First-principles data

- MgZrAuZn [F-43m]: PBEsol bulk modulus 112 GPa
- CdZnSSe [Pmm2, no. 25]: PBEsol (remark: doubtful) mean electronic relative permittivity 7.025, mean lattice thermal conductivity at 300 K 9.297 W/(m K), mean lattice thermal conductivity at 300 K with a single isotope of each element 9.541 W/(m K), long-wavelength refractive index (mean over directions) 2.651
- RaIn2H6 [R3m, no. 160]: r2SCAN (remark: doubtful) hole mass (harmonic mean over directions) 1.164 m_e
- V6Pd2CuAu [Amm2]: r2SCAN density of states within about 0.4 eV of the Fermi level 0.842 states/eV per atom, highest zone-centre vibration of the computed cell 320.2 cm⁻¹, energy of mixing from V3PdCu and V3PdAu in the I4mm structure 12.19 meV/atom
- RbTaO3 [Cmmm]: HSE06 formation energy -2.67 eV/atom
- PbLaLiSeTe2 [Cmcm, no. 63]: WC hole mass (harmonic mean over directions) 0.639 m_e
- BeMg3SeTeS2 [Cm], +1.6% uniaxial strain along [010]: PBEsol energy relative to the unstrained cell 0.974 meV/atom, uniaxial stress, positive in tension 0.828 GPa
- SrZnInAl2 [Imm2]: PBEsol volume 22.0 Å³/atom
- BaPt4Zn [F-43m, no. 216]: LDA volume 18.2 Å³/atom
- Al5As3O3 [Pmm2, no. 25]: SOGGA calculated band gap 0.00 eV
- YRhC2 [Amm2, no. 38], uniaxially strained by +1% along [010]: PBEsol+DMFT largest lasting moment of a d shell in the paramagnet 0.000 μB, largest instantaneous moment of a d shell 1.250 μB, mass enhancement of the quasiparticles 1.047
- Ti3S4Se2 [P3m1, no. 156], same cell size and shape as Hf3S4Se2: HISS+SOC calculated band gap 0.99 eV
- Al2NP [P3m1, no. 156]: MACE-MPA-0 (machine-learned potential) formation energy -0.79 eV/atom
- HfCuIn [P6_3/mmc, no. 194]: PBEsol elastic constant C33 152.8 GPa, elastic constant C44 64.94 GPa, Drude plasma energy (mean over directions) 4.915 eV, Drude plasma energy (in the basal plane) 3.534 eV, Drude plasma energy (along c) 6.893 eV, resistivity times mean free path, ρλ (mean over directions) 9.787 10⁻¹⁶ Ω m²
- Sc4Mo2AsTe [Cmmm, no. 65]: PET-OMat-S (machine-learned potential) (remark: doubtful: it relaxed to a cell whose proportions differ from the given one's by over 8%) lowest optical phonon at the zone centre (negative if imaginary) -103.6 cm⁻¹
- Cu2InGaO4 [P2/m]: r2SCAN density 6.368 g/cm³, mean distance to the nearest neighbour 1.894 Å, lattice constant a 5.457 Å, lattice constant b 3.131 Å, lattice constant c 6.026 Å, β of the conventional cell 108.0 °
- Ta2NbC3 [Amm2, no. 38]: PBEsol+DMFT largest lasting moment of a d shell in the paramagnet 0.130 μB, largest instantaneous moment of a d shell 1.656 μB, mass enhancement of the quasiparticles 1.031
- Au2SiSb [R-3m, no. 166]: r2SCAN density 11.20 g/cm³, mean distance to the nearest neighbour 2.656 Å, lattice constant a 3.899 Å, lattice constant c 18.37 Å, mean distance from the Si site to its 6 nearest neighbours 2.581 Å
- Ta4W [R-3m, no. 166]: r2SCAN+rVV10 volume 17.4 Å³/atom
- half-Heusler NbIrGe [F-43m, no. 216]: TM formation energy -0.59 eV/atom
- rock salt magnesium selenide [Fm-3m, no. 225], uniaxially strained by -1.2% along [001]: PET-OMat-S (machine-learned potential) energy relative to the unstrained cell 0.971 meV/atom, uniaxial stress, positive in tension -1.283 GPa
- Cd2BN2Cl [C2/c, no. 15]: LDA mean electronic relative permittivity 4.444, long-wavelength refractive index (mean over directions) 2.108
- LaIrZn [P-6m2]: SOGGA elastic constant C44 30.11 GPa
- GaAlWO6 [P-31c]: BEEF-vdW elastic Debye temperature 546.3 K